DFT results

## Fe<sub>2</sub>Co<sub>2</sub>PtNi (P6/mmm, no. 191), (2+2) SL
PBEsol results
remark: doubtful
magnetocrystalline anisotropy energy E<sub>MCA</sub> (positive favors an easy axis): -0.387 meV/atom
K<sub>u</sub>: -5.401 MJ/m³

## Ta<sub>5</sub>Ru (Cmmm, no. 65)
HISS results
computed E<sub>g</sub>: 0.00 eV

## monoclinic Sr6SeTeS4 (C2)
PBEsol results
computed E<sub>g</sub>: 1.98 eV

## ZrSeS (P2/m, no. 10)
r2SCAN+D3(BJ) results
lattice parameter a: 6.042 Å
b-axis length: 3.725 Å
c lattice constant: 6.448 Å
calculated density: 4.629 g/cm3
avg. NN distance r<sub>NN</sub>: 2.605 Å
β (conventional cell): 91.13 °